compound  symmetry  case  method  remark  result
CuHg2BSe4  I-42m  -  DFT-r2SCAN  -  volume 23 Å3/atom
Pb3SnTe4  P4/mmm  -  DFT-HSE06  -  calculated bandgap 0.7 eV
perovskite GdTiO<sub>3</sub>  -  bands: r2scan, kelvin: 600  r²SCAN+DMFT on the frontier bands at 600 K  -  single-axis instantaneous local moment (frontier-band DMFT) 1 Bohr magnetons
ordered Bi<sub>2</sub>Te<sub>1.5</sub>Se<sub>1.5</sub>  R3m  Ca interstitial  a hydrogen-like model (on r²SCAN+rVV10's band mass)  a hydrogen-like estimate  donor depth below E<sub>c</sub> 0.00 eV; deepest defect transition level, from the nearer of the VBM and CBM 0.00 eV